We ran r2SCAN+U on Bi₂AlCrO₆ [R3, #146] and found that its ab-plane effective electron mass is 0.49 m_0 and its effective electron mass in the c direction is 0.44 m_0.